Compound & Symmetry & System & Method & Result \\
\hline
Co1 Cu3 Ni3 & R3m, rhombohedral & - & PBEsol & lattice parameter a 2.472 Å; unit-cell parameter c 42.69 Å; ρ$_{calc}$ 9.384 g cm⁻³; average nearest-neighbor distance ⟨d$_{NN}$⟩ 2.450 Å; minimum nearest-neighbour distance 2.422 Å \\
Ge2 Pt7 V1 & I4/mmm, tetragonal & tungsten-on-vanadium substitution ($\mathrm{W_{V}}$), 1 in 5 & r2SCAN & lattice parameter a 3.951 Å; unit-cell parameter c 20.43 Å; average distance from the dopant site to its 12 nearest neighbors 2.766 Å; relative change in volume per atom 0.313 % \\
Pd2Ag5 & C2/c & - & r2SCAN & lattice parameter a 12.70 Å; lattice parameter b 4.923 Å; unit-cell parameter c 7.414 Å; ρ$_{calc}$ 10.79 g cm⁻³; average nearest-neighbor distance ⟨d$_{NN}$⟩ 2.826 Å; lattice angle β of the conventional cell 92.65 deg \\
Ru5 Si3 & P6$_{3}$/mcm, hexagonal & - & r2SCAN & lattice parameter a 6.847 Å; unit-cell parameter c 5.186 Å \\